Calculated properties

Task: estimate the DFT-PBEsol result for the band of the bend of OH bonded to Si (mixed with the Si-O stretch of OH bonded to Si; motion of the slab's own bonds; one mode per cell) at the reacting site after the step O-H* + Si2Cl6 → O-Si(SiCl3)Cl2* + HCl (SiCl3 = trichlorosilyl) on amorphous SiO2 with 4.1 OH/nm² (A_cell = 1.5 nm²) (remark: such values missed their lab check in r2SCAN+rVV10; one small patch, and a learned potential made the glass; the product may have lower forms).
Answer: harmonic wavenumber 893 cm-1

Task: estimate the r2SCAN+rVV10 result for a loss peak (mostly the Si-H stretch of SiH bonded to three Si) in the infrared difference spectrum (after less before, reacting groups only, field normal to the surface, 20 cm-1 line width) of the step Si-H* + Hf(NEtMe)4 → Si-NEtMe* + HfH(NEtMe)3 on H–Si(100)(2×1) with one Si–H bond per dimer atom (A_cell = 1.2 nm²) (remark: the product may have lower forms).
Answer: harmonic wavenumber 2156 cm-1